First-principles data

W4Co2InSn [Cmcm] was studied in r2SCAN, where its shear modulus equals 94 GPa and its Young's modulus equals 239 GPa. Within r2SCAN, Mo2PdB2 [Pmmn] is found to have a shear modulus of 136 GPa and a Young's modulus of 349 GPa. Within r2SCAN, Zr4GaSi3 [Cm] is found to have a shear modulus of 93 GPa and a Young's modulus of 230 GPa. MgBeS2 [I-42d] was studied in r2SCAN+rVV10, where its shear modulus equals 36 GPa and its Young's modulus equals 92 GPa. Within r2SCAN+rVV10, LiMg2GaTe4 [I-4] is found to have a shear modulus of 14 GPa and a Young's modulus of 37 GPa. Within r2SCAN, Sc5Te4Se4 [P-1] is found to have a shear modulus of 19 GPa and a Young's modulus of 48 GPa. Within r2SCAN, Ta2As [P4/nmm] is found to have a shear modulus of 79 GPa and a Young's modulus of 194 GPa. Within r2SCAN+D4, Sb3AsTe2 [P3m1] is found to have a shear modulus of 20 GPa and a Young's modulus of 50 GPa. Within r2SCAN, Sr2Ni2GeP [P21] is found to have a shear modulus of 31 GPa and a Young's modulus of 83 GPa. Within r2SCAN+rVV10, Sr4MgSiTe2Se [P4/nmm] is found to have a shear modulus of 27 GPa and a Young's modulus of 66 GPa. Within r2SCAN, CuTiRuO6 [Cmmm] is found to have a shear modulus of 90 GPa and a Young's modulus of 237 GPa. Within r2SCAN, K2AcF5 [Cmcm] is found to have a shear modulus of 11 GPa and a Young's modulus of 28 GPa. Ac3GeTe2I [I4122] was studied in r2SCAN+rVV10, where its shear modulus equals 18 GPa and its Young's modulus equals 44 GPa. Within r2SCAN, Ag4Cd2Al3 [P63/mmc] is found to have a shear modulus of 36 GPa and a Young's modulus of 95 GPa. YFe11B [P4/nmm] was studied in r2SCAN, where its shear modulus equals 51 GPa and its Young's modulus equals 137 GPa. Y2MoO6 [P2/c] was studied in r2SCAN+U, where its shear modulus equals 73 GPa and its Young's modulus equals 189 GPa. SrSc4InON2 [Cmcm] was studied in r2SCAN, where its shear modulus equals 49 GPa and its Young's modulus equals 121 GPa. Within r2SCAN+rVV10, CsSc3Te4 [P-3m1] is found to have a shear modulus of 25 GPa and a Young's modulus of 63 GPa. Within r2SCAN, CsCu5AuP2 [P4/mmm] is found to have a shear modulus of 20 GPa and a Young's modulus of 50 GPa. half-Heusler YPdSb [F-43m] was studied in r2SCAN, where its shear modulus equals 48 GPa and its Young's modulus equals 123 GPa. Within r2SCAN, Ag2O3 [Fdd2] is found to have a shear modulus of 39 GPa and a Young's modulus of 102 GPa. Within r2SCAN+D4, W12Te2Se11S11 [P31m] is found to have a shear modulus of 36 GPa and a Young's modulus of 88 GPa. Within r2SCAN, Ti4MoN4 [I4/m] is found to have a shear modulus of 177 GPa and a Young's modulus of 437 GPa. TaNbPt4 [C2/m] was studied in r2SCAN, where its shear modulus equals 115 GPa and its Young's modulus equals 303 GPa. Within r2SCAN+U, MgNiSb2O7 [P-1] is found to have a shear modulus of 84 GPa and a Young's modulus of 212 GPa. Within r2SCAN, BeCoAlO4 [P4122] is found to have a shear modulus of 158 GPa and a Young's modulus of 387 GPa. HfC [P63/mmc] was studied in r2SCAN, where its shear modulus equals 178 GPa and its Young's modulus equals 429 GPa. When HfC (Fm-3m) is measured, the shear modulus is 193 GPa (polycrystal, 298 K, C/Hf 0.967, adjusted to zero porosity). When HfC (rock salt, Fm-3m) is measured, the Young's modulus is 424 GPa. Within PBEsol, ZrCoSi [P-62m] is found to have a shear modulus of 98 GPa and a Young's modulus of 249 GPa. CsCa3Ge4 [Pmmn] was studied in r2SCAN, where its shear modulus equals 21 GPa and its Young's modulus equals 50 GPa. Within r2SCAN, Ga3RhO6 [P21/m] is found to have a shear modulus of 77 GPa and a Young's modulus of 202 GPa. TaMnIr2 [P4/mmm] was studied in r2SCAN, where its shear modulus equals 95 GPa and its Young's modulus equals 247 GPa. Within r2SCAN, Ag3SnGe4P6 [I-42m] is found to have a shear modulus of 36 GPa and a Young's modulus of 93 GPa.